Calculated properties

With PBEsol+DMFT, we obtain for Zr2RhCo [R-3m, No. 166] a max. long-lived d moment (PM state) of 0.579 μB, a maximum short-time (τ = 0) d-shell moment of 1.519 μB and a quasiparticle mass enhancement of 1.522.
With PBEsol+DMFT, we obtain for VMoS3Se [P3m1, No. 156] a max. long-lived d moment (PM state) of 0.555 μB, a maximum short-time (τ = 0) d-shell moment of 1.834 μB and a quasiparticle mass enhancement of 1.546.
Calculations on CuAsSe4 [C2/m, No. 12] with PBEsol+DMFT yield a max. long-lived d moment (PM state) of 0.007 μB, a maximum short-time (τ = 0) d-shell moment of 0.311 μB and a quasiparticle mass enhancement of 1.000.
With PBEsol+DMFT, we obtain for Zr4Pt2NiPd [Pm, No. 6] (ε_biax = -0.8% in the (001) plane) a max. long-lived d moment (PM state) of 0.045 μB, a maximum short-time (τ = 0) d-shell moment of 1.042 μB and a quasiparticle mass enhancement of 1.025.
Calculations on HfFe2 [Fd-3m] with PBEsol+DMFT yield a max. long-lived d moment (PM state) of 0.755 μB, a maximum short-time (τ = 0) d-shell moment of 1.938 μB and a quasiparticle mass enhancement of 1.916.
Calculations on wolframite NiWO4 (at a pressure of 2 GPa) with PBEsol+DMFT yield a max. long-lived d moment (PM state) of 1.827 μB and a maximum short-time (τ = 0) d-shell moment of 1.880 μB.
Calculations on A15 V3Sn [Pm-3n] with PBEsol+DMFT yield a max. long-lived d moment (PM state) of 0.411 μB, a maximum short-time (τ = 0) d-shell moment of 1.961 μB and a quasiparticle mass enhancement of 1.435.
With PBEsol+DMFT, we obtain for NiAs-type TiTe [P63/mmc] a max. long-lived d moment (PM state) of 0.378 μB, a maximum short-time (τ = 0) d-shell moment of 1.766 μB and a quasiparticle mass enhancement of 1.458.
With PBEsol+DMFT, we obtain for CoNi2Ga [P4/mmm] a max. long-lived d moment (PM state) of 0.882 μB, a maximum short-time (τ = 0) d-shell moment of 1.572 μB and a quasiparticle mass enhancement of 2.236.
With PBEsol+DMFT, we obtain for Pt4Co2PdNi [Amm2] a max. long-lived d moment (PM state) of 1.527 μB, a maximum short-time (τ = 0) d-shell moment of 1.896 μB and a quasiparticle mass enhancement of 2.665.
Calculations on PdAuAgSn2 [P3m1, No. 156] with PBEsol+DMFT yield a max. long-lived d moment (PM state) of 0.014 μB, a maximum short-time (τ = 0) d-shell moment of 0.676 μB and a quasiparticle mass enhancement of 1.005.
Calculations on V2Sn3S2Se8 [P3m1, No. 156] (lattice parameters set to Ta2Sn3S2Se8 values) with PBEsol+DMFT yield a max. long-lived d moment (PM state) of 1.232 μB, a maximum short-time (τ = 0) d-shell moment of 2.040 μB and a quasiparticle mass enhancement of 2.092.
With PBEsol+DMFT, we obtain for PdNiAu6 [I4/mmm] a max. long-lived d moment (PM state) of 0.553 μB, a maximum short-time (τ = 0) d-shell moment of 1.016 μB and a quasiparticle mass enhancement of 1.940.
With PBEsol+DMFT, we obtain for Mo2CoGe [F-43m] (on the lattice of Fe2CoGe) a max. long-lived d moment (PM state) of 0.283 μB, a maximum short-time (τ = 0) d-shell moment of 1.689 μB and a quasiparticle mass enhancement of 1.311.
Calculations on Co4InNi [P-6m2, No. 187] with PBEsol+DMFT yield a max. long-lived d moment (PM state) of 1.027 μB, a maximum short-time (τ = 0) d-shell moment of 1.695 μB and a quasiparticle mass enhancement of 2.447.
Calculations on WC-type RuB with PBEsol+DMFT yield a max. long-lived d moment (PM state) of 0.055 μB, a maximum short-time (τ = 0) d-shell moment of 1.508 μB and a quasiparticle mass enhancement of 1.124.
With PBEsol+DMFT, we obtain for NbMoRuCo [F-43m, No. 216] (+2.4% axial strain in the [111] direction) a max. long-lived d moment (PM state) of 0.611 μB, a maximum short-time (τ = 0) d-shell moment of 1.773 μB and a quasiparticle mass enhancement of 1.487.
With PBEsol+DMFT, we obtain for TaCr2B4 [Immm, No. 71] a max. long-lived d moment (PM state) of 0.543 μB, a maximum short-time (τ = 0) d-shell moment of 1.984 μB and a quasiparticle mass enhancement of 1.450.
Calculations on Cr8Co [I4/mmm, No. 139] (ε_biax = +1.5% in the (001) plane) with PBEsol+DMFT yield a max. long-lived d moment (PM state) of 0.897 μB, a maximum short-time (τ = 0) d-shell moment of 2.004 μB and a quasiparticle mass enhancement of 1.766.
Calculations on TlCrF6 [R-3, No. 148] with PBEsol+DMFT yield a max. long-lived d moment (PM state) of 2.925 μB and a maximum short-time (τ = 0) d-shell moment of 3.017 μB.
Calculations on CoRhAs2 [Pmc21] with PBEsol+DMFT yield a max. long-lived d moment (PM state) of 0.153 μB, a maximum short-time (τ = 0) d-shell moment of 1.376 μB and a quasiparticle mass enhancement of 1.248.
Calculations on LiNbCoAl [F-43m, No. 216] with PBEsol+DMFT yield a max. long-lived d moment (PM state) of 0.037 μB and a maximum short-time (τ = 0) d-shell moment of 1.761 μB.
Calculations on NiCo6Ag [P4/mmm, No. 123] with PBEsol+DMFT yield a max. long-lived d moment (PM state) of 1.470 μB, a maximum short-time (τ = 0) d-shell moment of 1.817 μB and a quasiparticle mass enhancement of 3.878.
Calculations on BaNi2Si [P6_3/mmc, No. 194] with PBEsol+DMFT yield a max. long-lived d moment (PM state) of 0.060 μB, a maximum short-time (τ = 0) d-shell moment of 0.940 μB and a quasiparticle mass enhancement of 1.201.